Cs3Re3S4I4 (space group Fm-3m) by r2SCAN+rVV10 shifted to the HSE06 gap -> direct absorption onset at α = 10 μm⁻¹ 3.66 eV, α at 589 nm (direct transitions only) 0.00 per μm, ideal PCE at 0.5 μm absorber thickness (direct transitions only) 1.7 %
Nb5Pd4P4 (space group I4/m) by r2SCAN meta-GGA -> resistivity × MFP, worst axis 24.5 ×10⁻¹⁶ Ω m²